Simulation summary

tellurium monoxide (space group P212121) / r2SCAN+rVV10 / volume 18 Å³ per atom
Ag2O2Sr (space group I41/amd) / r2SCAN meta-GGA / E_form -1.3 eV per atom